| Compound | Symmetry | Functional | Mn orbital moment for magnetization along [0.05 1 0] [Bohr magnetons] | Orbital magnetic moment of manganese with spins along [1 0 0] [Bohr magnetons] |
|---|---|---|---|---|
| FrAcMnSe3 | Cmcm | r²SCAN with spin–orbit coupling | 0.020 | 0.017 |